First-principles data

compound & symmetry & case & functional & result \\
\hline
Zn7Mg2Sr3 & C2/m & - & r2SCAN meta-GGA & a-axis length 10.05 Å; lattice constant b 5.787 Å; c-axis length 9.548 Å; ρ 4.909 g/cm^3; avg. NN distance r_NN 2.909 Å; lattice parameter β (conventional cell) 110.5 degrees \\
Sr2RuCoSi2 & P-4m2 & - & r2SCAN meta-GGA & a-axis length 4.076 Å; c-axis length 8.774 Å; ρ 4.458 g/cm^3; avg. NN distance r_NN 2.625 Å; mean interatomic distance between cobalt and its 4 nearest neighbouring atoms 2.313 Å \\
AlGa2InP4 & I-4 & point defect Cd(Al), 1 out of 4 & r2SCAN meta-GGA & a-axis length 5.584 Å; c-axis length 11.21 Å; mean distance between the dopant and its 4 nearest neighbours 2.525 Å; per-atom volume change ΔV/V_0 1.240 % \\
A15 IrNb3 & - & point defect Sb(Nb), 1 out of 24 & r2SCAN meta-GGA & a-axis length 5.156 Å; mean distance between the dopant and its 14 nearest neighbours 3.026 Å; per-atom volume change ΔV/V_0 0.324 % \\